crystal & symmetry & functional & result \\
\hline
Ti$_{2}$CrO$_{5}$ & P-1 & r²SCAN+U & electron DOS effective mass 4.9 m_e; effective density of states in the conduction band at 300 K 2.7e+20 cm⁻³; ΔE to next CB (same spin) 0.02 eV; valence-band hole effective mass 6.4 m_e; valence-band density-of-states effective mass 8.6 m_e; 300 K effective density of valence-band states N$_{V}$ 6.4e+20 cm⁻³ \\
Ba$_{2}$HTeO$_{6}$ & P1 & r2SCAN meta-GGA & electron DOS effective mass 14 m_e; effective density of states in the conduction band at 300 K 1.3e+21 cm⁻³; ΔE to next CB (same spin) 2.78 eV; valence-band hole effective mass 4.1 m_e; valence-band density-of-states effective mass 6.2 m_e; 300 K effective density of valence-band states N$_{V}$ 3.9e+20 cm⁻³ \\
CrMgCaNaSi$_{4}$O$_{12}$ & C2 & r²SCAN+U & electron DOS effective mass 4.0 m_e; effective density of states in the conduction band at 300 K 2e+20 cm⁻³; ΔE to next CB (same spin) 0.23 eV; energy of the opposite-spin conduction band minimum above the CBM 1.12 eV; valence-band hole effective mass 17 m_e; valence-band density-of-states effective mass 11 m_e \\
KMgVCl6 & C2/c & r²SCAN+U+rVV10 & electron DOS effective mass 6.4 m_e; effective density of states in the conduction band at 300 K 4e+20 cm⁻³; ΔE to next CB (same spin) 0.00 eV; energy of the opposite-spin conduction band minimum above the CBM 1.21 eV; valence-band hole effective mass 13 m_e; valence-band density-of-states effective mass 11 m_e \\
BaSrCd$_{2}$O$_{2}$S$_{2}$ & P3m1 & r2SCAN meta-GGA & electron DOS effective mass 0.28 m_e; effective density of states in the conduction band at 300 K 3.7e+18 cm⁻³; splitting between the lowest and second-lowest conduction bands 0.64 eV; valence-band hole effective mass 1.8 m_e; valence-band density-of-states effective mass 2.7 m_e; 300 K effective density of valence-band states N$_{V}$ 1.1e+20 cm⁻³ \\
Ta$_{4}$CeO$_{12}$ & I4/mmm & r2SCAN meta-GGA & electron DOS effective mass 7.2 m_e; effective density of states in the conduction band at 300 K 4.9e+20 cm⁻³; splitting between the lowest and second-lowest conduction bands 0.00 eV; valence-band hole effective mass 3.9 m_e; valence-band density-of-states effective mass 4.8 m_e; 300 K effective density of valence-band states N$_{V}$ 2.7e+20 cm⁻³ \\
MgCdS2 & P3m1 & r2SCAN meta-GGA & electron DOS effective mass 0.20 m_e; effective density of states in the conduction band at 300 K 2.3e+18 cm⁻³; splitting between the lowest and second-lowest conduction bands 2.99 eV; valence-band hole effective mass 2.0 m_e; valence-band density-of-states effective mass 3.9 m_e; 300 K effective density of valence-band states N$_{V}$ 1.9e+20 cm⁻³ \\
KMnS$_{2}$O$_{8}$ & C2/m & r²SCAN+U & electron DOS effective mass 21 m_e; effective density of states in the conduction band at 300 K 2.5e+21 cm⁻³; ΔE to next CB (same spin) 2.31 eV; valence-band hole effective mass 6.8 m_e; valence-band density-of-states effective mass 8.0 m_e; 300 K effective density of valence-band states N$_{V}$ 5.6e+20 cm⁻³ \\
Ti$_{4}$O$_{7}$ & P1 & r²SCAN+U & electron DOS effective mass 5.1 m_e; effective density of states in the conduction band at 300 K 2.9e+20 cm⁻³; ΔE to next CB (same spin) 0.02 eV; energy of the opposite-spin conduction band minimum above the CBM 0.05 eV; valence-band hole effective mass 39 m_e; valence-band density-of-states effective mass 12 m_e \\
rhombohedral AuCrS2 & R-3m & r2SCAN meta-GGA & electron DOS effective mass 2.1 m_e; effective density of states in the conduction band at 300 K 7.7e+19 cm⁻³; ΔE to next CB (same spin) 0.54 eV; valence-band hole effective mass 0.68 m_e; valence-band density-of-states effective mass 1.1 m_e; 300 K effective density of valence-band states N$_{V}$ 3e+19 cm⁻³ \\
LaPoF & P6$_{3}$/mmc & r2SCAN meta-GGA & electron DOS effective mass 0.33 m_e; effective density of states in the conduction band at 300 K 4.8e+18 cm⁻³; splitting between the lowest and second-lowest conduction bands 1.05 eV; valence-band hole effective mass 0.82 m_e; valence-band density-of-states effective mass 1.3 m_e; 300 K effective density of valence-band states N$_{V}$ 3.7e+19 cm⁻³ \\
Ca2CuFeO3Se & P4/nmm & r2SCAN meta-GGA & electron DOS effective mass 13 m_e; effective density of states in the conduction band at 300 K 1.2e+21 cm⁻³; ΔE to next CB (same spin) 0.00 eV; valence-band hole effective mass 1.1 m_e; valence-band density-of-states effective mass 3.8 m_e; 300 K effective density of valence-band states N$_{V}$ 1.8e+20 cm⁻³ \\
Zr$_{2}$YLaO$_{7}$ & Imma & r2SCAN meta-GGA & electron DOS effective mass 0.86 m_e; effective density of states in the conduction band at 300 K 2e+19 cm⁻³; splitting between the lowest and second-lowest conduction bands 1.03 eV; valence-band hole effective mass 1.8 m_e; valence-band density-of-states effective mass 3.4 m_e; 300 K effective density of valence-band states N$_{V}$ 1.6e+20 cm⁻³ \\
Nb3AsP6O24 & R3 & r2SCAN meta-GGA & electron DOS effective mass 6.2 m_e; effective density of states in the conduction band at 300 K 3.9e+20 cm⁻³; splitting between the lowest and second-lowest conduction bands 0.00 eV; valence-band hole effective mass 6.4 m_e; valence-band density-of-states effective mass 11 m_e; 300 K effective density of valence-band states N$_{V}$ 8.9e+20 cm⁻³ \\
CrSnIrO6 & P42nm & r²SCAN+U & electron DOS effective mass 1.8 m_e; effective density of states in the conduction band at 300 K 6.2e+19 cm⁻³; ΔE to next CB (same spin) 0.00 eV; energy of the opposite-spin conduction band minimum above the CBM 2.37 eV; valence-band hole effective mass 2.6 m_e; valence-band density-of-states effective mass 5.2 m_e \\
CaUO$_{8}$Se$_{2}$ & P-1 & r2SCAN meta-GGA & electron DOS effective mass 34 m_e; effective density of states in the conduction band at 300 K 4.9e+21 cm⁻³; splitting between the lowest and second-lowest conduction bands 0.05 eV; valence-band hole effective mass 7.9 m_e; valence-band density-of-states effective mass 9.2 m_e; 300 K effective density of valence-band states N$_{V}$ 7e+20 cm⁻³ \\